Computed values

1. ordered Hf0.5Zr0.5O2 (Pc), pair made of substitutional Al on the Hf site and substitutional N on the O site (AlHf–NO), ordered phase of the alloy, minimum-energy defect configuration at each q: r²SCAN (remark: not checked against measurements) relaxation volume ΔV_rel of the +1 charge state, Fermi energy at the valence band edge 1.9 Å³, relaxation volume at charge +1, Fermi level at the bottom of the conduction band 4.0 Å³
2. monoclinic Ga2O3, Ga self-interstitial (Ga_i), most stable configuration of each charge state: r²SCAN (remark: not checked against measurements) relaxation volume ΔV_rel of the +1 charge state, Fermi energy at the valence band edge 19.6 Å³, relaxation volume at charge +1, Fermi level at the bottom of the conduction band 26.8 Å³, dE_f/dε_∥ ((001) biaxial strain, tension positive, charge state +1, EF = E_VBM) -307 meV/%, dE^f/dε under [100] uniaxial tension, charge state +1, EF = EV -101 meV/%
3. diamond cubic Si, Nb in an interstitial position (Nb_i), most stable configuration of each charge state: r²SCAN relaxation volume ΔV_rel of the -1 charge state, Fermi energy at the valence band edge 4.8 Å³, relaxation volume at charge -1, Fermi level at the bottom of the conduction band 7.6 Å³, dE_f/dε_∥ ((001) biaxial strain, tension positive, charge state -1, EF = E_VBM) -37 meV/%, dE^f/dε under [110] uniaxial tension, charge state -1, EF = EV -17 meV/%
4. NiSi2 (Fm-3m), substitutional Ga on the Si site (GaSi): r²SCAN (remark: not checked against measurements) defect relaxation volume 0.9 Å³, dE_f/dε for biaxial strain in the (001) plane, tension positive -6 meV/%, ∂E_form/∂ε for [100] uniaxial loading with free lateral relaxation, tensile strain positive -2 meV/%